DFT results

| crystal | space group | case | theory | remark | magnetic moment [μB per atom] |
|---|---|---|---|---|---|
| hexagonal Co₃Si | P6₃/mmc, no. 194 | (0001) surface plane, 5.9 Å slab | GGA-PBEsol | - | 0.93 |
| SbVN2Cl2 | R3m | sheet, 1 layer | PBE+D3(BJ) | - | 0.05 |
| PtNi2 | P2/m | (001) surface, 12.5 Å film | vdW-DF-cx | - | 0.56 |
| B2 CoFe | Pm-3m | (110) surface, 9.9 Å film | GGA-PBEsol | - | 2.22 |
| cubic MoCoSi | F4̄3m, no. 216 | (110) surface plane, 3.9 Å slab | RPBE | - | 0.00 |
| beta-cesium trichlorochromate(II) | - | (010) surface plane, 14.2 Å slab | GGA-PBEsol | not the ground state | 0.80 |
| TiFeSb4 | I422 | (100) surface, 6.6 Å film | GGA-PBE | - | 0.27 |
| bcc elemental iron | - | (110) surface plane, 22.0 Å slab | optB88-vdW | - | 2.28 |
| Fe2CoRh | Fm-3m | - | GGA-PBE | - | 2.14 |
| rhombohedral Mo₃Ru₃Co | R3m, no. 160 | - | GGA-PBEsol | - | 0.11 |
| NbV₃S₄Se₄ | - | sheet | RPBE | doubtful | 0.25 |
| orthorhombic Fe₂CoNi | Pmmm, no. 47 | (110) surface plane, 6.1 Å slab | GGA-PBEsol | - | 1.91 |